compound & symmetry & system & functional & remark & E$_{surf}$ [J m-2] \\
\hline
Sc$_{4}$SnC$_{2}$Se(11$\bar{2}$0) slab & P$\bar{6}$m2, no. 187 & 8.5 Å film & LDA & doubtful: it includes the strain energy of another functional's geometry & 1.71 \\